Formula, Space group, System, Functional, Remark, Result
(11-20) WSiC2 surface, #160, 6.2 Å thick film, DFT (r2SCAN), doubtful: it includes the strain energy of another functional's geometry, E_surf 2.05 J/m2
hexagonal Y2O2S, P-3m1, "(11-20) surface, 5.7 Å film", DFT (PBE), -, valence band maximum below the vacuum level 4.19 eV